First-principles data

Crystal; Space group; Method; Result
FeTh2S5; C2/c; r²SCAN; unsigned on-site spin magnetic moment (Fe, w/ SOC) 3.39 μB
PdIrNi2; R-3m; r²SCAN; "unsigned on-site spin magnetic moment (Ni, w/ SOC) 0.85 μB; unsigned on-site spin magnetic moment (Pd, w/ SOC) 0.20 μB"
PuLiRb2Br5; Cmc21; r2SCAN+rVV10; "unsigned on-site spin magnetic moment (Pu, w/ SOC) 5.25 μB; net spin magnetisation including spin-orbit coupling 5.86 μB per formula unit"
MgGdCsTe3; Cmcm; r2SCAN+rVV10; unsigned on-site spin magnetic moment (Gd, w/ SOC) 7.00 μB
IrVSi; Pnma; r²SCAN; unsigned on-site spin magnetic moment (V, w/ SOC) 1.79 μB
RaFe2P4O14; P-1; r2SCAN+U; unsigned on-site spin magnetic moment (Fe, w/ SOC) 4.06 μB
Fe2Te3O9; Pnma; r2SCAN+U; unsigned on-site spin magnetic moment (Fe, w/ SOC) 3.92 μB
VCr2Ir5; Immm; r²SCAN; "unsigned on-site spin magnetic moment (V, w/ SOC) 0.27 μB; net spin magnetisation including spin-orbit coupling 0.73 μB per formula unit"